* aqueous conversion of [Cu(C7H6N2)(OH)(H2O)4]⁺ (octahedral, doublet, ligand bound by 1 ring N, protonated at ring N) to [Cu(C7H6N2)(OH)(H2O)3]⁺ (square pyramidal, doublet, ligand bound by 1 ring N, protonated at ring N), balanced by liquid water; ligand, in any protonation state: benzimidazole: LC-ωPBE-D3(BJ)/SMD//B3LYP-D4 with no outer waters (remark: not checked against measurements) change in standard Gibbs free energy at 25 °C -9.7 kJ mol⁻¹
* defective monoclinic HfO2 (P21/c) containing non-charge-compensated O vacancies, 1.56% of O sites, clamped to the polar phase's (111) plane at +2% biaxial strain, in its own lowest orientation, Hf32O63 cell: r2SCAN+rVV10 unit-cell volume per cation site 33.06 Å3, mean in-plane stress (tensile positive) -2.5 GPa
* the aqueous cleavage of the Si-N bond of Si(OH)3-NHSiH3 (a cluster model of silicon nitride) by NH3, 3 further explicit waters, etchant at 1 mol/L, associative path: ωB97M-V/SMD//B3LYP-D4 (remark: this method missed its lab check) Gibbs energy ΔG at 25 °C of the third intermediate (an adduct) referenced to infinitely separated reactants 48.4 kJ mol⁻¹, Gibbs free energy of the fourth transition state (Si-N bond cleavage) relative to the separated reactants at 25 °C 69.1 kJ mol⁻¹, ΔG of the product complex vs. separated reactants (25 °C) 35.1 kJ mol⁻¹
* a-InGaZnO (In:Ga:Zn = 2:1:1), O atom (of a hydroxyl; neighbours In at 2.14 Å (which has 5 O), In at 2.35 Å (6 O), In at 2.41 Å (6 O); H at 0.976 Å; 0.98 Å from the defect) at interstitial H (charge -1; as a hydroxyl; nearest metals In at 2.4 Å, In at 2.6 Å, Zn at 2.6 Å, In at 2.6 Å and In at 3.3 Å): LAK ΔSCF on r2SCAN geometries (remark: a learned potential made the glass; it may ionize in a larger cell; metals trap two of the electrons, and in HSE06 such forms are almost never as stable as charge +1; without the cell's charged background, about 0.2 eV higher per unit of positive charge) O 1s binding energy relative to the average for oxygen in the defect-free film 0.88 eV
* nitrogen incorporated in place of oxygen in a low-density amorphous InGaZnO4 network (mass density 5.53 g/cm³), at an O site originally bonded to In at 2.13 Å, In at 2.16 Å, In at 2.22 Å, In at 2.34 Å: HSE06 (remark: a learned potential made the glass; not checked against measurements, and a related check on crystals missed; the RPA puts such levels lower in energy; one site in one model) (+/-) level's depth below the conduction band minimum 0.94 eV
* gaseous BCl3, name: boron trichloride: ωB97X-D3(BJ) zero-point vibrational energy 0.212 eV
* gas-phase reaction VO(NH2)3 → VO(NH2)2 + NH2: a collision-limit estimate on PBE0-D3(BJ) (remark: not checked against measurements) upper limit of log10 k∞ (k∞ in s⁻¹) at 200 °C -13.7, upper limit of log10 k∞ (k∞ in s⁻¹) at 300 °C -8.1, upper limit of log10 k∞ (k∞ in s⁻¹) at 400 °C -4.2
* baddeleyite-type hafnia, point defect Ir_i, net spin 0 μB at charge +3 and 1 μB at charge +2: HSE06 (remark: a lower electronic state was found; such values missed their lab check) Franck–Condon energy EFC in final charge state +3, from the ground-state geometry of initial charge state +2 1.88 eV, HR factor, q = +3, starting at the q = +2 geometry 46, effective phonon energy at charge +3, +3/+2 configuration coordinate 38 meV, Franck–Condon energy EFC in final charge state +2, from the ground-state geometry of initial charge state +3 2.55 eV, HR factor, q = +2, starting at the q = +3 geometry 65, effective phonon energy at charge +2, +3/+2 configuration coordinate 37 meV
* appearance of O⁺ from gaseous WO2H2 under electron impact (co-products: W(O)H2 + 2 e⁻): PBE0-D3(BJ)//ωB97X-D3(BJ) (remark: not checked against measurements) thermochemical onset at 0 K 21.12 eV
* α-cristobalite SiO2(101) terminated by 4.9 non-geminal single silanol groups per nm², reaction O-SiMe2(NMe2)* + H2O2 → O-SiMe2(OOH)* + HNMe2 (co-reactant's ligand exchange; following O-H* + SiMe2(NMe2)2 → O-SiMe2(NMe2)* + HNMe2; the grafted Si is bonded to one O of the surface), 1.63 nm² cell: r2SCAN+rVV10 (remark: not checked against measurements) E_ads of the unreacted molecule (negative = bound) -0.77 eV, energy of the separated products relative to the separated reactants -0.36 eV, reaction energy ΔE, separated reactants → separated products, at the most favorable site found -0.43 eV, ΔE_rxn from the separated reactants to the adsorbed products, prior to desorption -1.38 eV, energy of desorption of the gaseous product 1.02 eV
* a free-standing (011) film of 8 cation layers cut from polar orthorhombic (Pca21) Hf0.5Zr0.5O2, polar axis c, Hf and Zr in alternate planes, with 1 H2O taken up on each face per 37 Å² cell: r2SCAN+rVV10 (remark: not checked against measurements; includes the effect of the field from its faces' net charge; it may have no barrier to the lower form; only metastable) surface excess stress per side of the slab, parallel to the 5.25 Å cell axis (negative if compressive) -1.18 N/m, excess in-plane normal force per unit width per face perpendicular to the 5.25 Å cell edge (positive in tension) 0.10 N/m, magnitude of the excess shear stress per face along the 5.25 Å cell edge 0.25 N/m
* gas-phase Al(CH3)3 + Si2H6 ligand-exchange product complex before dissociation into AlH(CH3)2 and CH3SiH2SiH3, singlet: r2SCAN-D4//ωB97X-D3(BJ) (remark: not checked against measurements) relative enthalpy ΔH at 298 K (isolated reactants taken as zero) -22.9 kJ mol⁻¹
* gas-phase dissociative electron attachment e⁻ + SiF(OMe)2 → Si(OMe)2 + F⁻: ωB97M-V//ωB97X-D3(BJ) (remark: not checked against measurements) thermochemical onset at 0 K 1.02 eV
* Si3N4 in P63/m, β-Si3N4-type structure, in compression along [0001], other stresses relaxed: r2SCAN (remark: past the first instability in r2SCAN) interatomic distance of the most elongated Si-N neighbor pair at 24% strain in compression 1.735 Å, interatomic distance of the most elongated Si-N neighbor pair at 25% strain in compression 1.749 Å, interatomic distance of the most elongated Si-N neighbor pair at 25.5% strain in compression 1.753 Å
* aqueous cleavage of the Ge-F bond of [GeF5-F]²⁻ by acid hydrolysis with H3O⁺, 3 further explicit waters, etchant at 1 mol/L, dissociative path: ωB97M-V/SMD//B3LYP-D4 (remark: this method missed its lab check) largest free energy barrier at 25 °C measured from the reactants or any preceding minimum 67.3 kJ mol⁻¹, log10 of the per-bond transition state theory rate in s⁻¹ at 25 °C in 1 M etchant 1.0, log_10 of the second-order transition-state theory rate constant per bond in M⁻¹ s⁻¹ (25 °C, dilute limit) 1.0
* Ga2O3 in the amorphous phase, O atom (bonded to 4 Ga; 3.01 Å from the defect) at interstitial H (charge -1; as H on metal; nearest metals Ga at 1.5 Å, Ga at 2.7 Å, Ga at 2.9 Å, Ga at 3.1 Å and Ga at 3.4 Å): HSE06 on r2SCAN geometries (remark: such values missed their lab check; a learned potential made the glass; usually not the lowest form at this charge) electric quadrupole coupling constant C_Q of the O-17 nucleus -2.05 MHz
* gaseous Ru(acac)2(CO)2⁺, cation of: bis(acetylacetonato)dicarbonylruthenium: ωB97M-V//ωB97X-D3(BJ) lowest-energy spin multiplicity 2
* gas-phase dissociation BCl2(NMe3) → BCl2 + NMe3: CCSD(T)//ωB97X-D3(BJ) (remark: not checked against measurements) 0 K bond dissociation energy 1.52 eV
* nickel disilicide in Fm-3m, no. 225, freestanding nanowire (growth direction [100], diameter 1.21 nm), 48 atoms per repeat, as Ni16Si32: r2SCAN (remark: not checked against measurements) excess energy with respect to bulk at 0 K 0.407 eV atom⁻¹, energy relative to bulk, normalised to the nominal surface area (T = 0 K) 1.52 J/m^2
* zinc-blende BP in F-43m, Hf on B's site, charge +1, Hf relaxed off the site, no free-carrier scattering: HSE06 (partly with r2SCAN force constants) + T-matrix and Boltzmann transport (remark: the same calculation in r2SCAN missed its lab check on dopants that give free carriers; from a small supercell, whose images affect the defect strongly) defect density threshold for 10% suppression of κph at T = 300 K 7.6e+17 cm⁻³, defect density threshold for 50% suppression of κph at T = 300 K 1.4e+19 cm⁻³
* wet-etch step in which aqueous HF2⁻ and NH4⁺ together break the Si-O bond of the SiO2 model Si(OSiH3)3-OH, 3 further explicit waters, etchant at 1 mol/L, its parts already together, associative path: ωB97M-V/C-PCM//B3LYP-D4 (remark: this method missed its lab check) largest free energy barrier at 25 °C measured from the reactants or any preceding minimum 59.2 kJ mol⁻¹, log₁₀(k_TST/s⁻¹) per bond (25 °C, [preassociated etchant] = 1 M) 2.4
* wurtzite-type CoO(0001) surface with a bridging OH coverage of 5.7 nm⁻² (model of the native oxide of Co), bis(ethylcyclopentadienyl)ruthenium adsorbed on a full inhibitor layer of aniline (bound by aniline + OH* → C6H6N* + H2O; 3.6 per nm²), 1.40 nm² cell, gas at 10 Pa: transition-state theory on r2SCAN+rVV10 (remark: not checked against measurements; with estimated vibrations) log10 θeq of the intact molecule at 250 °C, neglecting reactions -7.9
* reaction CHFBr(g) + e⁻ → CHBr⁺(g) + F⁻(g) + e⁻: CCSD(T)//ωB97X-D3(BJ) (remark: not checked against measurements) thermochemical onset at 0 K 10.36 eV
* gaseous Mg(NEtMe)(OH), name: (ethylmethylamido)(hydroxo)magnesium: ωB97M-V//ωB97X-D3(BJ) energy of the relaxed cation relative to the cation at the neutral geometry -0.22 eV
* silicon carbide in P63mc, no. 186, O substituting for C at the 30° C-core basal Shockley partial, 4H polytype, Burgers vector 1/3⟨1-100⟩, line along ⟨11-20⟩, glide plane (0001), core structure: glide set, with its core atoms paired along the line, one defect per 12.3 Å of line: dielectric-dependent r2SCAN hybrid on r2SCAN geometries (remark: the same calculation in r2SCAN missed its lab check in Si) Eb to the dislocation (Eb > 0 attractive), EF at midgap, q_core = 0, q_bulk = +2 3.77 eV
* amorphous TiO2 surface with an OH density of 4.1 nm⁻², reaction [C4H9S]* + Ru(tmm)(CO)3 → [C4H9S]Ru(tmm)(CO)2* + CO (Ru(tmm)(CO)3 = tricarbonyl(trimethylenemethane)ruthenium) at a full inhibitor layer of butanethiol (bound by BuSH + OH* → C4H9S* + H2O; 2.7 per nm²), 1.46 nm² cell, gas at 10 Pa: transition-state theory on r2SCAN+rVV10 (remark: not checked against measurements; from a constrained structure, not a true saddle; one patch of a glass that a learned potential made; with estimated vibrations) common logarithm of the net per-site reaction rate in s⁻¹ at 150 °C, competition from other reactions ignored -9.4, common logarithm of the net per-site reaction rate in s⁻¹ at 250 °C, competition from other reactions ignored -7.8, common logarithm of the net per-site reaction rate in s⁻¹ at 350 °C, competition from other reactions ignored -6.7
* a-InGaZnO (In:Ga:Zn = 10:1:1), O atom (bonded to 4 In; 3.99 Å from the defect) at interstitial H (charge -1; as H on metal; nearest metals Zn at 1.8 Å, In at 2.0 Å, In at 2.1 Å, Zn at 3.2 Å and In at 3.3 Å): r2SCAN (remark: such values missed their lab check; a learned potential made the glass; usually not the lowest form at this charge) electric quadrupole coupling constant C_Q of the O-17 nucleus -0.89 MHz, asymmetry parameter η of the electric field gradient tensor 0.55
* a-InGaZnO (In:Ga:Zn = 3:1:2), O atom (neighbours Ga at 1.89 Å (which has 4 O), Zn at 1.95 Å (4 O), Ga at 1.95 Å (5 O); 2.87 Å from the defect) at an O vacancy (charge +2; the missing O was bonded to 1 In, 1 Ga and 2 Zn; nearest metals Zn at 2.6 Å, Zn at 2.9 Å, Ga at 3.1 Å, In at 3.1 Å and In at 3.4 Å): LAK ΔSCF on r2SCAN geometries (remark: not checked against measurements; a learned potential made the glass; includes a lasting rearrangement of the glass; without the cell's charged background, about 0.2 eV higher per unit of positive charge) O 1s binding energy relative to the average for oxygen in the defect-free film 0.08 eV
* bare (100) face of TiN, reaction [C5H4N]* + Ru(tmm)(CO)3 → [C5H4N]Ru(tmm)(CO)2* + CO (Ru(tmm)(CO)3 = tricarbonyl(trimethylenemethane)ruthenium) at a full inhibitor layer of pyridine (bound by pyridine → C5H4N* + ½ H2; 4.5 per nm²), less one molecule per cell,, 1.78 nm² cell, gas at 10 Pa: transition-state theory on optB88-vdW//r2SCAN+rVV10 (remark: not checked against measurements; from a constrained structure, not a true saddle; the final products' energy is unknown; with estimated vibrations) common logarithm of the net per-site reaction rate in s⁻¹ at 150 °C, competition from other reactions ignored -52.0, common logarithm of the net per-site reaction rate in s⁻¹ at 250 °C, competition from other reactions ignored -42.5, common logarithm of the net per-site reaction rate in s⁻¹ at 350 °C, competition from other reactions ignored -36.0
* alpha-aluminum oxide, point defect Sb_Al, charge +2, no free-carrier scattering, 1e20 defects/cm³: PBEsol (partly with r2SCAN force constants) + T-matrix and Boltzmann transport (remark: the same calculation in r2SCAN missed its lab check on dopants that give free carriers; the defect's scattering is probably a little low) 300 K lattice thermal conductivity k⊥c 26.7 W/mK, c-axis lattice thermal conductivity κL at 300 K 26.7 W/mK
* crystalline InGaZnO4 (R3m) at a substitutional B doping level of 3.1×10²¹/cm³ (Ga-site fraction 25%), crystal with Ga and Zn in separate layers, periodic array of neutral dopants, at the undoped r2SCAN lattice, site symmetry 3m, no spin-orbit coupling: r2SCAN (remark: not checked against measurements) change in CBM energy due to doping, with the host atom cores as reference -0.069 eV, CBM spectral weight 81 %, B character of the CBM 2.5 %
* C54 titanium disilicide, point defect N_Si: PBEsol (remark: not checked against measurements) lowest principal value of the force dipole tensor (positive when it dilates the crystal) -12.3 eV, intermediate principal elastic dipole component (sign convention: positive = expansive) -4.9 eV, largest eigenvalue of the defect force-dipole tensor (positive when the defect expands the lattice) -0.8 eV